Formula & System & Functional & Remark & Result \\
\hline
low-density amorphous InGaZnO$_4$ (5.53 g/cm³) & In atom (bonded to 5 O at 2.09 to 2.21 Å), defect-free, melt-quenched sample 7 & r²SCAN with semicore states & such values missed their lab check, which had only other elements; a learned potential made the glass & C_Q(¹¹⁵In) 142 MHz \\
amorphous SiO$_2$ with 4.1 Si-CH$_3$ groups/nm² & C atom (in C6H10; bonded to 3 H and C; one of 2 alike) of reacted 3-hexyne (turned into C7H13 (with CH3 from the slab, on Si)), surface coverage 0.69 nm⁻² & PBEsol ΔSCF on r²SCAN+rVV10 geometries & not checked against measurements; one small patch, and a learned potential made the glass; other products may be lower & core-level C 1s binding-energy shift (relative to C bonded to 3 H and C in gaseous hexyne) -1.30 eV \\